Q: What does SevenNet-l3i5 (machine-learned potential) give for a neutral Bi vacancy in Ba3Bi4O12 (space group Im-3) (relative to the pure elements, supercell of 38 atoms)?
A: The energy of formation is 6.39 eV.

Task: estimate the HSE06 hybrid DFT result for Fr3Cu3Sb2 (space group R-3m).
Answer: calculated VBM–CBM gap 1.81 eV